(V_S + N) near the interface of monolayer MoS2 with an overlying amorphous Al2O3 film (1.5 Å into the monolayer MoS2 from interface 1) was studied in HSE06+D3(BJ) (remark: one site in one model; a broken-symmetry spin state; not checked against measurements), where its E_bind of N (isolated-atom reference, positive = stable against loss of the atom), same charge -1 with and without the atom equals 6.45 eV.